Simulation summary

Within PBEsol, a (100)-oriented ordered In0.5Al0.5S surface (C2, monoclinic) (10.0 Å film) is found to have a ⟨d_NN⟩ of 2.396 angstrom, an extent of the slab's atomic coordinates along the surface normal of 9.137 angstrom and a shortest nearest-neighbor distance of 2.244 angstrom.
Within r2SCAN, a (11-20)-oriented AgCu2In2Ni surface (P3m1, trigonal) (8.8 Å film) is found to have a ⟨d_NN⟩ of 2.622 angstrom, an extent of the slab's atomic coordinates along the surface normal of 7.234 angstrom and a shortest nearest-neighbor distance of 2.575 angstrom.
a (101)-oriented Au4Ti surface (I4/m, tetragonal) (16.9 Å film) was studied in r2SCAN, where its ⟨d_NN⟩ equals 2.761 angstrom, its extent of the slab's atomic coordinates along the surface normal equals 16.30 angstrom and its shortest nearest-neighbor distance equals 2.650 angstrom.
a (001)-oriented Co8Mo surface (I4/mmm, tetragonal) (5.2 Å film) was studied in PBEsol, where its ⟨d_NN⟩ equals 2.423 angstrom, its extent of the slab's atomic coordinates along the surface normal equals 3.502 angstrom and its shortest nearest-neighbor distance equals 2.395 angstrom.
a (10-11)-oriented Ag2As2CaLi2 surface (R-3m, rhombohedral) (3.7 Å film) was studied in r2SCAN, where its ⟨d_NN⟩ equals 2.637 angstrom, its extent of the slab's atomic coordinates along the surface normal equals 3.541 angstrom and its shortest nearest-neighbor distance equals 2.557 angstrom.
The (110) surface of Ca5PdAg4 (P4/mmm) (5.1 Å film) was studied in r2SCAN, where its ⟨d_NN⟩ equals 2.934 angstrom, its extent of the slab's atomic coordinates along the surface normal equals 2.953 angstrom and its shortest nearest-neighbor distance equals 2.820 angstrom.
a (100)-oriented IrOY3 surface (Cmcm, orthorhombic) (5.5 Å film) was studied in r2SCAN, where its ⟨d_NN⟩ equals 2.473 angstrom, its extent of the slab's atomic coordinates along the surface normal equals 3.763 angstrom and its shortest nearest-neighbor distance equals 2.279 angstrom.
Within HSE06, a (110)-oriented FLa2NSe surface (C2/m, monoclinic) (15.1 Å film) is found to have a ⟨d_NN⟩ of 2.452 angstrom, an extent of the slab's atomic coordinates along the surface normal of 14.47 angstrom and a shortest nearest-neighbor distance of 2.091 angstrom.